Calculated properties

pristine (100) surface of TiN, MoO2Cl2 adsorbed on a full inhibitor layer of 1,2,4-triazole (bound by triazole → C2H2N3* + ½ H2; 5.6 per nm²), 1.78 nm² cell, gas at 10 Pa
functional: transition-state theory on rev-vdW-DF2//r2SCAN+rVV10
remark: not checked against measurements; its electronic state is in doubt; with estimated vibrations
log10 of the equilibrium fractional coverage by the intact molecule, ignoring reactions (400 °C): -9.2

Ge, Te_Ge, charge +2, no free-carrier scattering, 1e20 defects/cm³
functional: r2SCAN + T-matrix and Boltzmann transport
remark: this method missed its lab check on dopants that give free carriers
lattice thermal conductivity at 200 K: 62.9 W/(m K)
lattice thermal conductivity at 400 K: 33.6 W/(m K)
lattice thermal conductivity at 600 K: 23.0 W/(m K)

free-standing single layer of 1T-HfS2 with one adsorbed aluminum atom
functional: HSE06
remark: a carrier spreads over the cell; such sites, shapes and spins missed their lab check
net spin moment (charge 0): 1 μB
distance from the Al atom to its nearest neighbour, S (charge 0): 2.64 Å
height of the Al atom above the sheet's outer atomic plane (charge 0): 1.70 Å
Bader charge of the Al atom (charge 0): 0.97 e

alpha-Sb2Te3, Cu_Sb, with the pure elements as reservoirs
functional: rev-vdW-DF2 with HSE06 band edges
remark: an unsure finite-size correction; not checked against measurements
formation energy with Fermi level in mid gap: 0.21 eV
most stable charge with Fermi level in mid gap: -2 e

H2O adsorbate on the (0001) surface of α-quartz SiO2 with a geminal silanol coverage of 9.7 per nm², coverage 0.70 per nm², intact
functional: HSE06-D3//r2SCAN+rVV10
remark: the same calculation in r2SCAN+rVV10 missed its lab check
adsorption energy (negative if bound): -0.53 eV

N occupying the oxygen site in amorphous 2:1:1 In-Ga-Zn oxide, at an O site originally bonded to Zn at 1.97 Å, In at 2.16 Å, In at 2.18 Å, In at 2.26 Å, Fermi level at the conduction band minimum, against ½N2 and ½O2
functional: HISS
remark: a learned potential made the glass; not checked against measurements, and a related check on crystals missed; a single hole may be bound too weakly; one site in one model
formation energy (charge 0): 5.13 eV

CoSi2, A-type step on the (111) surface, fluorite structure, unreconstructed, terrace ending in a whole Si-Co-Si layer, one layer high, from the vicinal (113) surface with terraces 5.4 Å wide, third lowest-energy edge termination in PBEsol at midway chemical potentials, whose least coordinated atom is Co with 4 neighbours, with 1 fewer Si atom per period than the crystal and its terraces would have, for the Si atom with 6 neighbours within 2.76 Å
functional: PBEsol
outward displacement from the bulk site (normal to the vicinal surface): -0.17 Å
mean change in its bond lengths from the bulk: -3.3 %

a-Al2O3 slab with 7.2 surface OH per nm², reaction MoCl5 → MoCl4* + Cl* at a full inhibitor layer of hexanethiol (bound by HexSH + OH* → C6H13S* + H2O; 4.5 per nm²), 1.11 nm² cell
functional: r2SCAN+rVV10
remark: a surface atom is drawn up, over an unknown barrier; an unconfirmed saddle; one patch of a glass that a learned potential made; the slab has a lower form
reacting Mo-O distance at the transition state: 2.01 Å
reacting Cl-Al distance at the transition state: 2.20 Å
reacting Mo-Cl distance at the transition state: 3.27 Å
reacting O-Al distance at the transition state: 1.85 Å

β-Si3N4 in P63/m, Bi on Si's site, net spin 0 μB at charge +1 and 1 μB at charge 0
functional: r²SCAN
remark: one charge is never the lowest (negative U); such barriers missed their lab check, and real ones can be far lower
classical capture barrier from the configuration-coordinate curves (electron capture at charge +1): 2.31 eV
Marcus capture barrier (electron capture at charge +1): 2.38 eV
classical capture barrier from the configuration-coordinate curves (hole capture at charge 0): 0.18 eV
Marcus capture barrier (hole capture at charge 0): 0.13 eV

a (111) superlattice of perovskite SrTiO3 and CaHfO3, 2 and 2 cation planes in turn, stress-free, space group R3, pseudocubic axes a ≤ b ≤ c, single domain at 0 K and fixed strain
functional: LDA
remark: the same calculation in r2SCAN+rVV10 missed its lab check; the cell is polar, so this may be a frozen ferroelectric's response; omits the quantum motion that keeps real SrTiO3 non-polar
mean static permittivity: 34.5
static permittivity normal to the layers: 34.0
static permittivity along a: 34.5
static permittivity along b: 34.5
static permittivity along c: 34.6

Mo in Im-3m, dissolved Ti
functional: optB86b-vdW on r2SCAN geometries
remark: the same calculation in r2SCAN missed its lab check on differences between solutes
equilibrium activation energy of diffusion by vacancies, from its most stable site: 4.23 eV

the gas-phase dissociative electron attachment e⁻ + Si(OEt) → Si⁻ + OEt
functional: ωB97M-V//ωB97X-D3(BJ)
remark: not checked against measurements; a structure keeps a stray imaginary mode
thermochemical threshold energy at 0 K: 3.25 eV

gaseous TaF4(OH)
functional: PBE0-D3(BJ)
shortest Ta-F distance (centre to ligand): 1.850 Å
longest Ta-F distance (centre to ligand): 1.885 Å
Ta-O distance (centre to ligand): 1.867 Å
intrinsic atomic orbital charge on the central Ta: 2.20 e
Bader charge on the central Ta: 3.21 e

dissociation of C2H5* into CH3* and CH2* on Mo/N-terminated β-Mo2N(001)
functional: r2SCAN+rVV10//rev-vdW-DF2
remark: the same calculation in rev-vdW-DF2 missed its lab check
activation barrier from the adsorbed reactant: 1.25 eV

gaseous AuBr, name: gold monobromide
functional: ωB97M-V without VV10//ωB97X-D3(BJ)
remark: not checked against measurements
mean static electronic polarizability: 8.00 Å³

Si, Ti_Si, neutral, 1e20 defects/cm³
functional: r2SCAN + T-matrix and Boltzmann transport
remark: this method missed its lab check
lattice thermal conductivity at 200 K: 109 W/(m K)
lattice thermal conductivity at 400 K: 59.7 W/(m K)
lattice thermal conductivity at 600 K: 42.2 W/(m K)